Simulation summary

Co₃GaMn₂ (No. 164)
functional: DFT (r2SCAN)
shortest Mn–Co bond length: 2.45 Å
shortest Co–Ga bond length: 2.47 Å